Simulation summary

- HF adsorbed on Si-terminated tetragonal WSi2(112) precovered with 16.9 F per nm², 1.24 nm² cell: rev-vdW-DF2 (remark: the surface itself rearranges; the layer has a lower arrangement that the search missed; may include a further rebuilding of the surface) length of the F–H bond in the adsorbed state 0.94 Å